Computed values

formula, functional, remark, result
a-Al0.65Ta0.21Ti0.14Ox, r2SCAN with HSE06's shift, a learned potential made the glass, calculated band gap energy by the Tauc method 4.55 eV; index of refraction at 633 nm 1.894
amorphous Sn40Al33In27 oxide, r2SCAN+rVV10, a learned potential made the glass, ρ 5.846 g cm⁻³; elastic modulus (E) 134 GPa; average coordination number of the cations 5.46; mean bond distance 2.023 angstrom; per-atom formation energy -2.22 eV atom⁻¹
a-Ta0.61Bi0.29Al0.1Ox, r2SCAN with HSE06's shift, a learned potential made the glass, calculated band gap energy by the Tauc method 4.28 eV; index of refraction at 633 nm 2.164
amorphous Si77La23 oxynitride with 76% N, r2SCAN, a learned potential made the glass, low-frequency dielectric constant 14.0
amorphous Ge31Ga15Se54, a learned potential, -, ρ 4.688 g cm⁻³; number density 37.33 atoms/nm³; average coordination 3.103
"a-Zr-Si-La-O-N (cation ratio Zr:Si:La = 55:37:8, N/(N+O) = 0.21)", r2SCAN, a learned potential made the glass, low-frequency dielectric constant 16.9
amorphous Ge40S37Se23, r2SCAN with HSE06's shift, "a learned potential made the glass; this method failed a lab check: Tauc gap, between like materials", calculated band gap energy by the Tauc method 1.64 eV
"a-Hf-La-Zr-O-N (cation ratio Hf:La:Zr = 44:30:26, N/(N+O) = 0.5)", r2SCAN with HSE06's shift, a learned potential made the glass, calculated band gap energy by the Tauc method 3.12 eV; index of refraction at 633 nm 2.475